Simulation summary

Fe2NbS3 [P2_1/m] | r2SCAN+rVV10 | plasma frequency ωp 0.98 eV | root mean square (RMS) electron velocity on the Fermi surface 1.94 ×10⁵ m/s | resistivity–mean free path product (ρλ) 109 ×10⁻¹⁶ Ω m² | minimum plasma energy ħω_p 0.40 eV | maximum plasma frequency 1.46 eV | electrical resistivity times electron mean free path (ρ·λ) for transport along the best axis 54.2 ×10⁻¹⁶ Ω m²
Nb3SiTe6 [Pnma] | r2SCAN+rVV10 | mean Bader atomic volume of niobium 15.1 Å^3 | mean Bader atomic volume of silicon 16.1 Å^3 | mean Bader atomic volume of tellurium 33.4 Å^3
Sr2ZrPt4Sn3 [P-4m2] | r2SCAN meta-GGA | volume per atom 23.2 Å^3/atom
Sc6Ge2SbSe3 [C2/m] | r2SCAN meta-GGA | density of states at the Fermi level 0.21 per eV per atom